First-principles data

Task: estimate the optB88-vdW on rev-vdW-DF2 geometries result for an ordered monolayer of the thiol C10H5F17S (R-SH → RS* + H*, R = 1H,1H,2H,2H-perfluorodecyl, H* on a surface anion) on pristine (001) facet of monoclinic-phase ZrO2 (1.86 molecules per nm², 1 per cell) (remark: not checked against measurements; the surface may rebuild to a lower form).
Answer: average reaction energy per adsorbate (uncoated surface and gas as reference, negative = favourable) -2.72 eV

Q: What does rev-vdW-DF2 give for an ordered monolayer of the thiol C7H8S (R-SH → RS* + ½ H2, R = benzyl) on clean TiN(100) (4.48 molecules per nm², 2 per cell) (remark: not checked against measurements)?
A: The average reaction energy per adsorbate (uncoated surface and gas as reference, negative = favourable) is -1.49 eV, the area-normalized reaction energy with respect to the uncoated substrate and the vapor (negative values favorable) is -6.7 eV/nm² and the φ (uncoated substrate) is 3.18 eV.

Q: What does r2SCAN+rVV10 on rev-vdW-DF2 geometries give for an ordered monolayer of the alkene C20H40 (C-H* + R-CH=CH2 → C-CH2CH2R*, R = octadecyl) on diamond(111):H at full coverage (one H per topmost C atom) (3.65 molecules per nm², 1 per cell) (remark: not checked against measurements)?
A: The average reaction energy per adsorbate (uncoated surface and gas as reference, negative = favourable) is -1.75 eV.

Task: estimate the BEEF-vdW on rev-vdW-DF2 geometries result for an ordered monolayer of the carboxylic acid C7HF5O2 (R-COOH → RCOO* + H*, R = pentafluorophenyl, H* on a surface anion) on bare rutile TiO2(110) (3.49 molecules per nm², 2 per cell) (remark: not checked against measurements; sensitive to the slab's thickness).
Answer: average reaction energy per adsorbate (uncoated surface and gas as reference, negative = favourable) -1.56 eV